DFT results

The N_O–Ga_Zn center in indium gallium zinc oxide in P2/m (Ga and Zn ordered in rows, charge +1, spin 1/2, on the O site with 2 Ga and 2 Zn at a mean 2.03 Å, about Cs symmetry, nucleus: Ga with 4 O at 1.87 to 2.17 Å and 1 N at 1.96 Å, 1.96 Å from the atom with the most spin, mean of 2 alike) was studied in DD-PBE0 on HSE06 geometries, where its ⁶⁹Ga nuclear quadrupole coupling eQV_zz/h equals 13.7 MHz and its Voronoi atomic spin population ρ equals -0.008 electrons.

The V_Ga–Ge_Ga center in beta-gallia in C2/m (charge 0, spin 1, on the Ga site with 4 O at a mean 1.84 Å and the Ga site with 4 O at a mean 1.84 Å, about C2h symmetry, nucleus: Ga with 4 O at 1.83 to 1.88 Å, 3.25 Å from the atom with the most spin, mean of 4 alike) was studied in HSE06 hybrid DFT, where its ⁶⁹Ga nuclear quadrupole coupling eQV_zz/h equals 14.8 MHz, its η equals 0.50 and its Voronoi atomic spin population ρ equals -0.001 electrons.

The V_Ga–B_Ga center in wurtzite gallium mononitride in P63mc (charge -2, spin 1/2, about C1 symmetry, nucleus: Ga with 4 N at 1.92 to 2.00 Å, 3.26 Å from the atom with the most spin) was studied in DD-PBE0 on HSE06 geometries, where its ⁶⁹Ga nuclear quadrupole coupling eQV_zz/h equals -7.41 MHz and its Voronoi atomic spin population ρ equals -0.002 electrons.